First-principles data

- GaAl2N3 (P3m1), +3% uniaxial strain along [0001], other dimensions held: DFT (PBEsol) average nearest-neighbor distance 1.923 Å, minimum first-shell coordination distance d_min of Al 1.915 Å, longest Al–X distance (X = first-shell neighbor) 1.937 Å
- Li2RhGa (F-43m), +3% biaxial strain in the (001) plane, other dimensions held: DFT (PBEsol) average nearest-neighbor distance 2.612 Å, minimum first-shell coordination distance d_min of Li 2.612 Å, longest Li–X distance (X = first-shell neighbor) 2.612 Å
- OsRuAs4 (P2/m), +1.5% uniaxial strain along [001], other dimensions held: DFT (PBE) average nearest-neighbor distance 2.492 Å, minimum first-shell coordination distance d_min of As 2.492 Å, longest As–X distance (X = first-shell neighbor) 2.540 Å
- GeTe, sheet, +1% biaxial strain in its plane: DFT (PBEsol) average nearest-neighbor distance 2.694 Å, vertical height h between the lowest and highest atoms 3.008 Å, minimum first-shell coordination distance d_min of Te 2.694 Å, longest Te–X distance (X = first-shell neighbor) 3.156 Å